DFT results

| crystal | space group | system | method | remark | surface energy [J/m²] |
|---|---|---|---|---|---|
| W2CoB2 | Immm | (100) surface, 4.7 Å film | DFT (PBEsol) | - | 4.52 |
| FePd | R-3m, no. 166 | (11-20) slab, 8.0 Å thin film | DFT (LDA) | doubtful: it includes the strain energy of another functional's geometry | 2.42 |
| ordered PdGe0.5Si0.5 | Pmn21, no. 31 | (100) slab, 6.9 Å thin film | DFT (PBEsol) | - | 1.46 |
| L11 CuNi | - | (11-20) slab, 3.8 Å thin film | DFT (PBEsol) | - | 2.82 |